Simulation summary

| crystal | case | theory | remark | result |
|---|---|---|---|---|
| O3 adsorbate on the clean (111) surface of gold | coverage 0.86 per nm², intact | rev-vdW-DF2 | the same calculation in r2SCAN+rVV10 missed its lab check; the real surface's reconstruction is left out | adsorption energy, defined as E(adsorbate/surface) − E(surface) − E(free adsorbate) -1.07 eV |
| AlF3 adsorbed on the Al-terminated Al3Ta(110) surface pre-covered by 8.6 C nm⁻² | 1.4 nm² cell | optB88-vdW//rev-vdW-DF2 | the same calculation in rev-vdW-DF2 missed its lab check on clean surfaces; the surface itself rearranges; the layer rearranges into a lower form than its reference; the layer has a lower arrangement that the search missed; may include a further rebuilding of the surface | energy of adsorption (negative = exothermic) -3.04 eV |
| SiF4 on Cl-terminated Si(111), all top-layer Si dangling bonds capped by Cl | coverage 0.87 per nm², intact | HSE06-D3//r²SCAN+rVV10 | not checked against measurements | adsorption energy, defined as E(adsorbate/surface) − E(surface) − E(free adsorbate) -0.18 eV |
| CF4 on amorphous HfO2 (6.7 F per nm²) | coverage 0.84 per nm², intact | rev-vdW-DF2//r²SCAN+rVV10 | not checked against measurements; one small patch, and a learned potential made the glass; the surface is metastable, as it has a lower form | adsorption energy, defined as E(adsorbate/surface) − E(surface) − E(free adsorbate) -0.29 eV |
| atomic Cl adsorbed on Si-terminated tetragonal WSi2(112) precovered with 12.1 O per nm² | 1.24 nm² cell | optB88-vdW//rev-vdW-DF2 | the same calculation in rev-vdW-DF2 missed its lab check on clean surfaces; the surface itself rearranges; the layer rearranges into a higher form than its reference, and a lower one may exist; may include a further rebuilding of the surface | energy of adsorption (negative = exothermic) -3.51 eV; ΔE_ads relative to the clean surface (positive = weaker adsorption) 0.29 eV |
| SiMe2(NMe2)2 adsorbed on fluorinated bixbyite Y2O3(111), with 3.1 bridging F per nm² | coverage 0.52 per nm², intact | r²SCAN+rVV10 | not checked against measurements | adsorption energy, defined as E(adsorbate/surface) − E(surface) − E(free adsorbate) -1.36 eV |
| HNMe2 adsorbed on GaAs(100)-(2×2), ending in As-S pairs | coverage 0.78 per nm², intact | RPBE-D3//r²SCAN+rVV10 | not checked against measurements | adsorption energy, defined as E(adsorbate/surface) − E(surface) − E(free adsorbate) -0.87 eV |
| Al(CH3)ClF* on Al-terminated D0₂₃ (tI16) ZrAl3(110) | - | r²SCAN+rVV10//rev-vdW-DF2 | the same calculation in rev-vdW-DF2 missed its lab check | energy of adsorption (negative = exothermic) -2.18 eV; E_form (ref. Al(s), CH4(g), HCl(g), HF(g), H2(g)) -3.97 eV |
| Si3H8 adsorbed on Si-terminated MnP-type RhSi(011) (axes b < a < c) precovered with 4.4 PF3 per nm² | 1.58 nm² cell | rev-vdW-DF2 | this method missed its lab check on clean surfaces; it may split as it lands | energy of adsorption (negative = exothermic) -0.39 eV |
| CF4 adsorbed on fluorinated anatase TiO2(101), with 5.2 terminal F and 5.2 bridging F per nm² | coverage 0.86 per nm², intact | HSE06-D3//r²SCAN+rVV10 | not checked against measurements | adsorption energy, defined as E(adsorbate/surface) − E(surface) − E(free adsorbate) -0.17 eV |
| Al(N(CH3)2)3 adsorbed on Al-terminated RuAl(100) precovered with 16.1 O per nm² | 1.61 nm² cell | RPBE//rev-vdW-DF2 | the same calculation in rev-vdW-DF2 missed its lab check on clean surfaces; the surface itself rearranges; the layer rearranges into a lower form than its reference; may include a further rebuilding of the surface | energy of adsorption (negative = exothermic) -1.31 eV; ΔE_ads relative to the clean surface (positive = weaker adsorption) -0.16 eV |
| adsorbed (CH3)3CNH2 on Ru(0001) with preadsorbed CH2CHCHCH2 at 2.0 per nm² | 1.02 nm² cell | rev-vdW-DF2 | this method missed its lab check on clean surfaces | energy of adsorption (negative = exothermic) -1.06 eV; ΔE_ads relative to the clean surface (positive = weaker adsorption) 0.38 eV |
| SiHCl3 adsorbed on the Si-terminated Mo3Si(110) surface pre-covered by 8.9 Cl nm⁻² | 1.35 nm² cell | rev-vdW-DF2 | this method missed its lab check on clean surfaces | energy of adsorption (negative = exothermic) -0.30 eV |
| ZrCp(NMe2)3 adsorbed on bare rutile SnO2(110) | coverage 0.78 per nm², intact | rev-vdW-DF2//r²SCAN+rVV10 | not checked against measurements; partly dissociated, with a bond stretched by over 18%; depends on the slab's thickness | adsorption energy, defined as E(adsorbate/surface) − E(surface) − E(free adsorbate) -2.59 eV |
| CH3 adsorbed on Si-terminated IrSi(011) (axes b < a < c) precovered with 5.1 F per nm² | 1.57 nm² cell | rev-vdW-DF2 | this method missed its lab check on clean surfaces | energy of adsorption (negative = exothermic) -2.05 eV; ΔE_ads relative to the clean surface (positive = weaker adsorption) 0.65 eV |
| adsorbed MoCl4 on Mo(321) with preadsorbed CO at 7.2 per nm² | 1.11 nm² cell | r²SCAN+rVV10//rev-vdW-DF2 | the same calculation in rev-vdW-DF2 missed its lab check on clean surfaces; the layer rearranges into a higher form than its reference, and a lower one may exist | energy of adsorption (negative = exothermic) -3.80 eV |
| Al(N(CH3)2)3 adsorbed on Al/Ni-terminated NiAl(110) precovered with 1.2 iPr-dad per nm² | 1.64 nm² cell, iPr-dad: 1,4-diisopropyl-1,4-diazabutadiene | optB88-vdW//rev-vdW-DF2 | the same calculation in rev-vdW-DF2 missed its lab check on clean surfaces | energy of adsorption (negative = exothermic) -2.28 eV; ΔE_ads relative to the clean surface (positive = weaker adsorption) 0.41 eV |
| CH3_ad on the RhAl(110) facet terminated by both Al and Rh in the presence of 9.9 preadsorbed aluminum atoms per nm² | 1.01 nm² cell | rev-vdW-DF2 | this method missed its lab check on clean surfaces | energy of adsorption (negative = exothermic) -2.81 eV; ΔE_ads relative to the clean surface (positive = weaker adsorption) -0.88 eV |
| Hf(NEtMe)4 adsorbed on bare bixbyite In2O3(111) | coverage 0.56 per nm², intact | HSE06-D3//r²SCAN+rVV10 | not checked against measurements | adsorption energy, defined as E(adsorbate/surface) − E(surface) − E(free adsorbate) -3.25 eV |
| HBr adsorbed on amorphous Si3N4 with 4.3 F and 4.3 NH per nm² | coverage 0.86 per nm², intact | RPBE-D3//r²SCAN+rVV10 | not checked against measurements; one small patch, and a learned potential made the glass; the surface is metastable, as it has a lower form; at best metastable, as a reacted form is lower in r2SCAN+rVV10 | adsorption energy, defined as E(adsorbate/surface) − E(surface) − E(free adsorbate) -0.40 eV |
| H2 adsorbed on Co/Si-terminated CoSi(100) precovered with 8.5 Cl per nm² | 1.17 nm² cell | RPBE//rev-vdW-DF2 | the same calculation in rev-vdW-DF2 missed its lab check on clean surfaces; the surface itself rearranges | energy of adsorption (negative = exothermic) 0.23 eV; ΔE_ads relative to the clean surface (positive = weaker adsorption) 0.66 eV |
| TaCl5 adsorbed on the Si-terminated TaSi2(10-12) surface pre-covered by 17.7 Ta nm⁻² | 1.53 nm² cell | RPBE//rev-vdW-DF2 | the same calculation in rev-vdW-DF2 missed its lab check on clean surfaces; the surface itself rearranges; an adsorbed state may be short-lived; it may split as it lands; the layer has a lower arrangement that the search missed | energy of adsorption (negative = exothermic) -4.68 eV; ΔE_ads relative to the clean surface (positive = weaker adsorption) -4.62 eV |
| CH3/Ir(100) adsorption system | - | r²SCAN+rVV10//rev-vdW-DF2 | the same calculation in rev-vdW-DF2 missed its lab check | energy of adsorption (negative = exothermic) -2.38 eV; E_f (vs. CH4(g), H2(g)) -0.03 eV |
| N2H4(ads) on Rh(111) at a preadsorbed hfac coverage of 1.3 nm⁻² | 1.57 nm² cell, hfac: hexafluoroacetylacetonate | r²SCAN+rVV10//rev-vdW-DF2 | the same calculation in rev-vdW-DF2 missed its lab check on clean surfaces; the slab's lower magnetic state isn't used | energy of adsorption (negative = exothermic) -2.37 eV |
| SiH2(NEt2)2 adsorbed on bare GaN(10-10) | coverage 0.55 per nm², intact | ωB97M-V//r²SCAN+rVV10 | not checked against measurements; partly dissociated, with a bond stretched by over 18% | adsorption energy, defined as E(adsorbate/surface) − E(surface) − E(free adsorbate) -4.04 eV |
| Sc(N(CH3)2)3 adsorbed on Al/Sc-terminated Al3Sc(111) precovered with 3.4 N(CH3)2 per nm² | 2.03 nm² cell | optB88-vdW//rev-vdW-DF2 | the same calculation in rev-vdW-DF2 missed its lab check on clean surfaces; the layer rearranges into a higher form than its reference, and a lower one may exist; an adsorbed state may be short-lived | energy of adsorption (negative = exothermic) -1.45 eV; ΔE_ads relative to the clean surface (positive = weaker adsorption) 1.48 eV |
| SiH3N(CH3)2 adsorbed on Si-terminated CoSi2(111) precovered with 3.4 (EtCp) per nm² | 1.49 nm² cell | r²SCAN+rVV10//rev-vdW-DF2 | the same calculation in rev-vdW-DF2 missed its lab check on clean surfaces; the layer has a lower arrangement that the search missed | energy of adsorption (negative = exothermic) -0.42 eV |
| cyclo[CH2CH2CHCHCHCHCHCH]* on Al/Cu-terminated η2 CuAl (001) (cell axes b < c < a) | - | r²SCAN+rVV10//rev-vdW-DF2 | the same calculation in rev-vdW-DF2 missed its lab check | energy of adsorption (negative = exothermic) -2.80 eV; E_f (vs. CH4(g), H2(g)) 8.45 eV |
| TiF4 adsorbed on the H-precovered Si-terminated C54-TiSi2(111) surface (17.6 H/nm²) | 1.36 nm² cell | rev-vdW-DF2 | this method missed its lab check on clean surfaces; the surface itself rearranges; the layer has a lower arrangement that the search missed; the search may have missed a lower arrangement of the layer; may include a further rebuilding of the surface | energy of adsorption (negative = exothermic) -0.25 eV; ΔE_ads relative to the clean surface (positive = weaker adsorption) -0.03 eV |
| CH3 adsorbed on Si-terminated tetragonal MoSi2(112) precovered with 4.0 N(CH3)2 per nm² | 1.24 nm² cell | RPBE//rev-vdW-DF2 | the same calculation in rev-vdW-DF2 missed its lab check on clean surfaces | energy of adsorption (negative = exothermic) -1.77 eV; ΔE_ads relative to the clean surface (positive = weaker adsorption) 0.71 eV |
| MoCl5/α-cristobalite SiO2(101) with 4.9 F nm⁻² | coverage 0.61 per nm², intact | r²SCAN+rVV10 | not checked against measurements | adsorption energy, defined as E(adsorbate/surface) − E(surface) − E(free adsorbate) -0.51 eV |
| N2 on pristine hexagonal wurtzite ZnO(10-10) | coverage 0.75 per nm², intact | ωB97M-V//r²SCAN+rVV10 | - | adsorption energy, defined as E(adsorbate/surface) − E(surface) − E(free adsorbate) -0.28 eV |